Computed values

compound; symmetry; case; theory; remark; result
ordered MgIn₀.₅Ga₀.₅; P4/mmm, no. 123; neutral In_Mg defect, 32-atom cell; revTPSS; -; electronic density of states near the Fermi level (within about 0.4 eV) 0.373 states/eV per atom
scandium titanium nitride (Sc₃Ti₅N₈); R-3m, no. 166; -; PBEsol; -; compression modulus 266 GPa
hexagonal Sb₂Te; P-3m1, no. 164; S_Te defect (3-fold site), 1 in 12; r²SCAN; doubtful: it includes the strain energy of another functional's geometry; substitution energy -0.04 eV
hafnium zirconium tantalum selenide (HfZrTaSe₆); R3, no. 146; two-dimensional (2D) nanosheet, 1 layer; BEEF-vdW; -; electronic density of states near the Fermi level (within about 0.2 eV) 0.443 states/eV per atom
hafnium tantalum selenide (Hf₃TaSe₈); -; neutral V_Se defect (site 4 of 4) in a sheet, 36-atom cell; HSE06; -; work function Φ 4.89 eV
YPt₂Cu₂ intermetallic; I4/mmm, no. 139; neutral V_Pt defect, 25-atom cell; PBEsol; -; electronic density of states near the Fermi level (within about 0.4 eV) 0.357 states/eV per atom
(010)-oriented Hf₂N₂O surface; P2₁/m, no. 11; 5.1 Å film; r²SCAN; -; surface formation energy 2.17 J/m2
ordered Ga₀.₈₇₅Al₀.₁₂₅P₀.₅As₀.₅; R3m, no. 160; -; GFN1-xTB (tight binding); -; "single-crystal elastic constant C44 30.49 GPa; Voigt-Reuss-Hill Poisson ratio ν_VRH 0.270; empirical Vickers hardness estimate 5.174 GPa"
ordered SnS₀.₅Se₀.₅; R3m, no. 160; neutral V_Sn defect (next to 3 Se), 28-atom cell; HSE06; -; calculated energy gap between occupied and unoccupied states 0.000 eV
AuAl₈ intermetallic; I4/mmm, no. 139; (100) surface, 8.5 Å film; PBEsol; -; surface formation energy 1.17 J/m2
Ga₅N₂P₂Sb; R3m, no. 160; -; HISS+SOC; -; calculated band gap E_g 0.00 eV
PdNiCu2; R-3m; -; LDA; -; "electronic density of states near the Fermi level (within about 0.2 eV) 0.723 states/eV per atom; mean Fermi speed 4.127 10⁵ m/s; highest spin moment of any atom 0.000 μ_B"
LaFeIn₅ intermetallic; P4/mmm, no. 123; Pb_In defect (12-fold site), 1 in 20; MVS; not the ground state; "electronic density of states near the Fermi level (within about 0.4 eV) 0.661 states/eV per atom; near-E_F spin polarization -33.63 %; net spin magnetic moment per cell 9.184 μ_B; highest spin moment of any atom 2.741 μ_B"
FePt₂Ni intermetallic; I-4m2, no. 119; -; HSE06; -; net magnetization 1.29 μB/atom
BaSO4; Pnma; (100) surface, 4.4 Å film; r²SCAN+D3(BJ)-ATM; -; calculated band gap E_g 5.87 eV
magnesium zirconium niobium oxide (MgZrNb₂O₈); C2, no. 5; neutral Mg_Nb defect (site 2 of 2), 24-atom cell; r²SCAN+rVV10; -; "net spin magnetic moment per cell 3 μ_B; highest spin moment of any atom 0.751 μ_B"